First-principles data

| Formula | Case | Theory | Remark | Result |
|---|---|---|---|---|
| non-crystalline Ga-Zn oxide of metal composition Ga:Zn = 2:1 | O atom (bonded to 2 Ga and 1 Zn; to 3 Ga without the defect; 3.07 Å from the defect) at interstitial H (charge +1; as a hydroxyl; nearest metals Ga at 2.2 Å, Ga at 2.4 Å, Ga at 2.6 Å, Ga at 3.1 Å and Zn at 3.3 Å) | r2SCAN | such values missed their lab check; a learned potential made the glass | ¹⁷O NMR quadrupolar coupling parameter C_Q -4.74 MHz; η (EFG) 0.85 |
| amorphous In-Ga-Zn oxide (In:Ga:Zn = 2:1:2) | O atom (bonded to 1 In and 2 Zn; 2.87 Å from the defect) at interstitial H (charge +1; as a hydroxyl; nearest metals Zn at 2.3 Å, Ga at 2.5 Å, Zn at 2.5 Å, In at 2.7 Å and Ga at 2.9 Å) | HSE06 on r²SCAN geometries | such values missed their lab check; a learned potential made the glass | ¹⁷O NMR quadrupolar coupling parameter C_Q 5.97 MHz |
| non-crystalline In-Ga oxide of metal composition In:Ga = 1:5 | O atom (bonded to 4 Ga; 2.68 Å from the defect) at an O vacancy (charge 0; the missing O was bonded to 1 In and 2 Ga; nearest metals Ga at 1.4 Å, In at 2.0 Å, Ga at 2.7 Å, Ga at 2.9 Å and Ga at 3.3 Å) | HSE06 on r²SCAN geometries | such values missed their lab check; a learned potential made the glass; the sign means little, as η is near 1 | ¹⁷O NMR quadrupolar coupling parameter C_Q -2.69 MHz |
| a-In–Ga–Zn–O with cation ratio In:Ga:Zn = 2:3:1 | O atom (of a hydroxyl; neighbours Ga at 1.87 Å (which has 4 O), In at 2.19 Å (6 O); H at 0.989 Å; 0.99 Å from the defect) at interstitial H (charge -1; as a hydroxyl; nearest metals Ga at 2.5 Å, In at 2.7 Å, In at 2.8 Å, In at 3.0 Å and Ga at 3.0 Å) | LAK on r²SCAN geometries | such values missed their lab check; a learned potential made the glass; it may ionize in a larger cell; metals trap two of the electrons, and in HSE06 such forms are almost never as stable as charge +1 | ¹⁷O NMR quadrupolar coupling parameter C_Q -5.45 MHz; η (EFG) 0.80 |